Simulation summary

## trigonal scandium carbide (Sc6C) (space group P-31m, No. 162)
HISS results
theoretical electronic band gap: 0.00 eV

## CsVI6 (space group F-43m)
optPBE-vdW results
density of electronic states g(E) within roughly 0.2 eV on either side of the Fermi level: 1.315 states/eV per atom
degree of spin polarisation around E_F: 61.48 %
maximum site-projected spin moment: 0.986 Bohr magnetons

## orthorhombic lanthanum indium sulfide (LaInS3) (space group Cmc2_1, No. 36)
PET-OMAD-S+D3(BJ) (machine-learned potential) results
enthalpy of formation: -1.32 eV atom⁻¹

## SrBi2O6 (space group P-31m), +3% uniaxial strain along [11-20], other dimensions held
MACE-MPA-0+D3(BJ) (machine-learned potential) results
strain energy: 7.418 meV/atom
tension-positive uniaxial stress: 4.646 GPa

## orthorhombic Cu7PtAu intermetallic (space group Imm2, No. 44), +0.8% equibiaxial strain in (100)
PBEsol results
theoretical electronic band gap: 0.00 eV

## rhombohedral PtAu intermetallic (space group R-3m, No. 166)
PBEsol results
atomic volume: 16.1 A^3/atom

## ZnCd7SeTe7 (space group Pmm2)
HSE06 results
enthalpy of formation: -0.60 eV atom⁻¹

## monoclinic strontium lead bismuth oxide (SrPbBi4O8) (space group Cm, No. 8), same cell size and shape as BaSrBi4O8
RS-DDH results
theoretical electronic band gap: 3.41 eV

## Ca2PtNi3 (space group R-3m)
PBEsol results
elastic stiffness coefficient c33: 206.7 GPa
elastic stiffness coefficient c44: 54.38 GPa
VRH Poisson's ratio: 0.302
polycrystalline P-wave velocity: 4.867 km s⁻¹
polycrystalline transverse sound velocity: 2.592 km s⁻¹
Debye temperature from elastic constants: 345.1 K

## trigonal Sr2CN2H2 (space group P-3m1, No. 164)
PBEsol results
elastic stiffness coefficient c13: 34.59 GPa
elastic stiffness coefficient c33: 101.0 GPa
elastic stiffness coefficient c44: 7.31 GPa
VRH Poisson's ratio: 0.360
polycrystalline P-wave velocity: 4.768 km s⁻¹
polycrystalline transverse sound velocity: 2.232 km s⁻¹

## C8H18As2O4 (space group C2/m), at 4 GPa
HSE06+D3 results
remark: doubtful
hole eff. mass (directional harmonic avg.): 3.870 m₀

## trigonal LaIrSbO6 (space group P312, No. 149), -4.5% equibiaxial strain in (0001)
MS-B86bl results
589 nm reflectivity: 15.98 %
n(589 nm): 2.331
optical extinction coefficient at a wavelength of 589 nm: 0.038
n(193 nm): 2.608
optical extinction coefficient at a wavelength of 193 nm: 1.382